CCSD(T)//ωB97X-D3(BJ) run on gaseous NiCl2(AsH3), name: (arsine)dichloronickel (remark: not checked against measurements; spin-contaminated) finished: adiabatic ionization energy = 9.07 eV
optB88-vdW on rev-vdW-DF2 geometries run on pristine (0001) face of the α polymorph of Al2O3, ordered monolayer of the thiol C11H25NS (R-SH → RS* + H*, R = 11-aminoundecyl, H* on a surface anion), 5.11 molecules per nm², 1 per cell (remark: not checked against measurements) finished: reaction energy per molecule (from the uncoated surface and the gas, negative if favourable) = -2.81 eV
HSE06 hybrid DFT run on 4H-SiC (P63mc), Ga on C's site, on the 2b site with 4 Si neighbours at a mean 1.88 Å, with the pure elements as reservoirs (remark: not checked against measurements) finished: formation energy with Fermi level in mid gap = 6.70 eV, most stable charge with Fermi level in mid gap = 0.00 e, formation energy with Fermi level at valence band top (charge +2) = 4.92 eV, formation energy with Fermi level at valence band top (charge +1) = 5.51 eV, formation energy with Fermi level at valence band top (charge 0) = 6.70 eV, formation energy with Fermi level at valence band top (charge -1) = 8.35 eV
r²SCAN+rVV10 run on hydroxylated anatase TiO2(001), with 4.7 terminal OH per nm², 1.28 nm² cell finished: highest occupied level of the slab's upper half (relative to vacuum) = -7.97 eV, lowest unoccupied level of the slab's upper half (relative to vacuum) = -5.15 eV
rev-vdW-DF2//r²SCAN+rVV10 run on Hf(MeCp)2Me(OMe) adsorbed on Si(100)-(2×1), with one OH and one H on each dimer, and every OH on the same side of the row, coverage 0.42 per nm², intact (remark: not checked against measurements) finished: adsorption energy (negative if bound) = -0.85 eV
rev-vdW-DF2 run on reaction Al(CH3CH(CH2)CH3)* → Al* + CH3CH(CH2)CH3* on Al/Sc-terminated Al3Sc(111) precovered with 13.8 Al per nm², 1.16 nm² cell (remark: this method puts whole depositions too far uphill) finished: reaction energy (each species adsorbed separately) = 0.40 eV
ωB97M-V/SMD//B3LYP-D4 run on first transition state in the aqueous cleavage of the Si-H bond of Si(SiH3)(PH2)(OH)-H (a cluster model of silicon with phosphorus) by HF, 3 further explicit waters, etchant at 1 mol/L, associative path; at this point: Si-F forms and 2 H transfers finished: Si-H Wiberg bond order (bond to the leaving group) = 0.87, intrinsic atomic orbital charge on the central Si = 0.98 e, intrinsic atomic orbital charge on the leaving H = -0.19 e, Si-F Wiberg bond order (forming bond) = 0.33
PBEsol + Boltzmann transport with a constant relaxation time run on monoclinic MoTe2 (P21/m), r2SCAN structure, axes b < a < c (remark: the same calculation in r2SCAN missed its lab check on Hall coefficients for a constant mean free path; without dispersion, so weakly bound layers or chains may lie too far apart; so anisotropic that a polycrystal's value can lie far from the mean) finished: ordinary weak-field Hall coefficient at 295 K (negative if electron-like) (averaged over directions) = -52.2 ×10⁻¹⁰ m³/C
r2SCAN meta-GGA run on a-InGaZnO4 model prepared by cooling at 270 K/ps, O atom (bonded to 2 In and 1 Ga; 3.67 Å from the defect) at an O vacancy (charge +2; the missing O was bonded to 1 In and 3 Zn; nearest metals Zn at 1.9 Å, Zn at 2.1 Å, In at 2.6 Å, Zn at 2.9 Å and Ga at 3.3 Å) (remark: not checked against measurements; a learned potential made the glass; includes a lasting rearrangement of the glass; without the cell's charged background, about 0.2 eV higher per unit of positive charge; with the core hole its sign may differ) finished: initial-state O 1s binding-energy shift (relative to its element's mean in the defect-free film) = -0.51 eV, initial-state O 1s binding-energy shift (relative to the same atom without the defect) = -0.36 eV
harmonic transition-state theory on rev-vdW-DF2 run on reaction AlH3(N(CH3)3)* → AlH3* + N(CH3)3* on Ir(111) precovered with 11.6 F per nm², 1.03 nm² cell (remark: this method missed its lab check on clean surfaces' barriers; only an estimate, as no saddle converged; may be too fast, as any rise to the separated fragments isn't counted) finished: log10 of the reaction probability per collision from the gas (300 °C, if the layer doesn't block it) = 0.0
rev-vdW-DF2 run on Mo(cyclo[CCHCHCHCH]) adsorbed on Si-terminated hexagonal MoSi2(10-11) (remark: this method missed its lab check) finished: formation energy (against Mo(s), CH4(g) and H2(g)) = 4.71 eV
one-shot HSE06 on r²SCAN+rVV10 orbitals and geometries run on polar o-phase (Pca21) ZrO2 (001) film with 6 layers of metal ions and vacuum on both sides, polar axis c, with 1 H2O taken up on each face per 27 Å² cell, faces named by its polarization as cut (remark: not checked against measurements; the film left that phase as it relaxed, and what it became depends on the search) finished: excess energy per surface area (mean of both faces, relative to the crystal and free H2O at 0 K) = 0.433 J/m², energy relative to the bulk monoclinic (P21/c) phase and free H2O at 0 K = 182.5 meV per cation
B2GP-PLYP-D3(BJ)//ωB97X-D3(BJ) run on gas-phase dissociative ionization e⁻ + tBuBr → CH3CBr(CH2)CH3 + H⁺ + 2 e⁻, parent molecule: tert-butyl bromide (remark: this method's mean absolute error is over its lab check's limit) finished: thermochemical threshold energy at 0 K = 17.71 eV
B2GP-PLYP-D3(BJ)//ωB97X-D3(BJ) run on the gas-phase dissociation AlMe2(PH3) → AlMe2 + PH3 (remark: not checked against measurements) finished: bond dissociation energy at 0 K = 0.40 eV
DFT (PBEsol) run on polar orthorhombic (Pca21) HfO2, (111) film at 0% biaxial strain, single domain, axis 1 the long one and 3 along the polarization as counted from fluorite (remark: not checked against measurements) finished: piezoelectric constant d33,f of a clamped film (along its normal) = -1.74 pm/V
r²SCAN with semicore states run on amorphous indium gallium oxide with an atomic In:Ga ratio of 2:1, O atom (bonded to 2 In and 2 Ga at 2.00 to 2.17 Å), defect-free, quenched sample 2 (remark: such values missed their lab check; a learned potential made the glass) finished: quadrupole coupling C_Q of ¹⁷O = 2.54 MHz
DFT (PBEsol) run on polar orthorhombic (Pca21) HfO2 with Al on 12.5% of the cation sites and F on 6.25% of the anion sites, stress-free, one quasi-random Hf28Al4O60F4 cell (remark: a more distorted form of the stress-free polar phase is lower) finished: mean static permittivity (at fixed strain) = 22.5, static permittivity along the long axis a (at fixed strain) = 19.0, static permittivity along b (at fixed strain) = 22.6, static permittivity along the polar axis c (at fixed strain) = 26.0
DD-r²SCAN run on monoclinic Ga2O3, pair made of N substituting for O and a vacant Ga site, in its lowest form at each charge (remark: the supercell may bias an open shell's anisotropy; not checked against measurements) finished: slope of the formation energy with tensile biaxial strain in the (001) plane (charge +3, Fermi level at the valence band top) = 119 meV/%, slope of the formation energy with tensile strain under uniaxial stress along [100] (charge +3, Fermi level at the valence band top) = -4 meV/%
PBE0-D3(BJ)//ωB97X-D3(BJ) run on dissociative electron ionisation of an isolated MoO2(NH2) molecule into MoO(NH2)⁺, atomic oxygen and 2 outgoing electrons (remark: not checked against measurements) finished: thermochemical threshold energy at 0 K = 14.02 eV
RPBE ΔSCF on r²SCAN+rVV10 geometries run on adsorbate-free Ru (0001) facet, surface Ru atom (bonded to 9 Ru, and to As of the adsorbate; 0.1 Å above the adsorbate-free surface's top heavy atom) beside intact adsorbed AsH3, coverage 0.99 per nm² (remark: its lab check passed, but had no case like this; at best metastable, as a reacted form is lower) finished: core-level Ru 3d5/2 binding energy (from the Fermi level, calibrated to one measured line) = 279.73 eV, core-level Ru 3d5/2 binding-energy shift (relative to the substrate's own line) = -0.26 eV
PBEsol on HSE06 geometries run on bixbyite In2O3, pair made of N substituting for O and N substituting for O, charge +1, spin 1/2, about C2 symmetry, nucleus: In with 5 O at 2.17 to 2.20 Å and 1 N at 2.28 Å, 2.28 Å from the atom with the most spin, mean of 2 alike finished: quadrupole coupling eQVzz/h of ¹¹⁵In = 116 MHz, net spin on the atom (in its Voronoi cell) = 0.004 electrons
a collision-limit estimate on ωB97M-V//PBE0-D3(BJ) with Lindemann falloff run on gas-phase reaction CH3CH(CH3)NHCCH → CH3CHNHCCH + CH3 (remark: not checked against measurements) finished: log10 of an upper bound on the rate constant in s⁻¹ (300 °C, in 100 Pa of N2) = -12.4
ωB97M-V/SMD//B3LYP-D4 run on intermediate in the aqueous oxidation of the Si-Si bond of SiH(OH)2-SiH3 (a cluster model of silicon) by peracetic acid, 3 further explicit waters, etchant at 1 mol/L, multistep oxidation; at this point: adduct finished: Si-Si Wiberg bond order (bond to the leaving group) = 0.81, intrinsic atomic orbital charge on the central Si = 1.28 e, intrinsic atomic orbital charge on the leaving Si = 0.29 e
r²SCAN-D4//ωB97X-D3(BJ) run on gaseous HfCpF2, name: (cyclopentadienyl)difluorohafnium (remark: not checked against measurements) finished: vertical ionization energy = 6.97 eV, adiabatic ionization energy = 6.82 eV, vertical electron affinity = 0.34 eV, adiabatic electron affinity = 0.40 eV, anion vertical detachment energy = 0.45 eV